1. Sn₄SiGe₃ (space group P3m1, No. 156): GFN1-xTB (tight binding) volume 28.1 Å^3/atom
2. Sc₃Al₂N₅ (space group R-3m, No. 166), ε_biax = +1.2% in the (0001) plane: PET-OMAD-S+D3(BJ) (machine-learned potential) volume 10.0 Å^3/atom